HSE06-D3//r2SCAN+rVV10 run on GaEt3 adsorbed on bare monoclinic HfO2(-111), coverage 0.76 per nm², intact (remark: not checked against measurements) finished: adsorbate binding energy E_b (more negative = stronger binding) = -2.03 eV
RPBE-D3//r2SCAN+rVV10 run on tBuSH adsorbed on α-cristobalite SiO2(101) with 4.9 single silanols per nm², coverage 0.61 per nm², intact (remark: the same calculation in r2SCAN+rVV10 missed its lab check) finished: adsorbate binding energy E_b (more negative = stronger binding) = -0.56 eV
rev-vdW-DF2//r2SCAN+rVV10 run on atomic N on GaN(0001) with NH₂ on 75% and NH₃ on 25% of the top Ga atoms, coverage of 0.95 × 10¹⁴ cm⁻² (remark: not checked against measurements; the slab has an unscreened polarization field; at best metastable, as a reacted form is lower in r2SCAN+rVV10) finished: adsorbate binding energy E_b (more negative = stronger binding) = -0.11 eV, E_ads (vs. ½ N₂) = 5.05 eV
rev-vdW-DF2 run on Mo(N(CH3)2)4 adsorbed on Si-terminated tetragonal MoSi2(112) (remark: this method missed its lab check; some starts fell apart, so it may be short-lived) finished: adsorption energy ΔE_ads (exothermic negative) = -1.70 eV, formation energy referenced to solid Mo and gas-phase CH₄, NH₃ and H₂ = 7.50 eV
rev-vdW-DF2 run on Al[MeC(NiPr)2](CH₃)₂ adsorbed on AlCo-terminated CoAl(110), iPr-amd: N,N'-diisopropylacetamidinate (remark: this method missed its lab check) finished: adsorption energy ΔE_ads (exothermic negative) = -1.36 eV, formation energy referenced to solid Al and gas-phase CH₄, NH₃ and H₂ = 5.31 eV
HSE06-D3//r2SCAN+rVV10 run on SiH3(NMe2) adsorbed on bare α-MoO3(010), 0.77 intact molecules per nm² (remark: not checked against measurements; the gap nearly closes, so it's sensitive to the cell and method; at best metastable, as a reacted form is lower in r2SCAN+rVV10) finished: adsorbate binding energy E_b (more negative = stronger binding) = -0.34 eV
r2SCAN+rVV10 run on ZrCp2Cl2 adsorbed on hydroxylated α-Al2O3(0001), with 15.3 bridging OH per nm², coverage 0.73 per nm², intact (remark: not checked against measurements) finished: adsorbate binding energy E_b (more negative = stronger binding) = -1.02 eV
r2SCAN+rVV10 run on SiH2(NEt2)2 adsorbed on a free monolayer of MoS2, 0.72 intact molecules per nm² (remark: not checked against measurements) finished: adsorbate binding energy E_b (more negative = stronger binding) = -0.68 eV
RPBE-D3//r2SCAN+rVV10 run on MoF₆ on a chlorinated rutile TiO₂(110) slab with 2.6 terminal and 2.6 bridging Cl per square nanometre, 0.87 intact molecules per nm² (remark: not checked against measurements; depends on the slab's thickness) finished: adsorbate binding energy E_b (more negative = stronger binding) = -0.57 eV
ωB97M-V//r2SCAN+rVV10 run on NEt3 adsorbed on β-Si3N4(0001) with 6.0 F and 6.0 NH per nm², 0.67 intact molecules per nm² (remark: not checked against measurements) finished: adsorbate binding energy E_b (more negative = stronger binding) = -0.70 eV
r2SCAN+rVV10 run on OH on bare C-type (bixbyite) In₂O₃(111), 0.56 intact molecules per nm² (remark: not checked against measurements) finished: adsorbate binding energy E_b (more negative = stronger binding) = -1.84 eV
HSE06-D3//r2SCAN+rVV10 run on HfI₄ adsorbed on silicon (100)-(2×1) terminated with one H per dimer atom, 0.85 intact molecules per nm² (remark: not checked against measurements) finished: adsorbate binding energy E_b (more negative = stronger binding) = -0.85 eV
r2SCAN+rVV10 run on Si(nPr)Cl3 adsorbed on Ru(0001), with a full layer of H in fcc hollows, coverage 0.99 per nm², intact (remark: not checked against measurements) finished: adsorbate binding energy E_b (more negative = stronger binding) = -0.63 eV
RPBE//rev-vdW-DF2 run on RhCl(CO)₂ on H/Rh(111) at an H precoverage of 11.9 atoms/nm², slab area 1.01 × 10⁻¹⁴ cm² per cell (remark: the same calculation in rev-vdW-DF2 missed its lab check on clean surfaces) finished: adsorption energy ΔE_ads (exothermic negative) = -1.21 eV, change in adsorbate binding energy from the clean surface (positive = weakened, negative = strengthened) = 0.71 eV
ωB97M-V//r2SCAN+rVV10 run on O adatom on a bare GaSb(110) slab, coverage of 0.63 × 10¹⁴ cm⁻² (remark: the same calculation in r2SCAN+rVV10 missed its lab check) finished: adsorbate binding energy E_b (more negative = stronger binding) = -4.63 eV, E_ads (vs. ½ O₂) = -1.95 eV
r2SCAN+rVV10 run on NO on clean C54-TiSi₂(001), 0.64 intact molecules per nm² (remark: not checked against measurements; the thin slab distorts; the surface is metastable, as it has a lower form; at best metastable, as a reacted form is lower in r2SCAN+rVV10) finished: adsorbate binding energy E_b (more negative = stronger binding) = -3.78 eV